First-principles data

At the r2SCAN level, hexagonal NiTe (+1% biaxial strain in the (0001) plane) (remark: without LO-TO splitting) shows a highest Γ-point phonon frequency of 199 1/cm.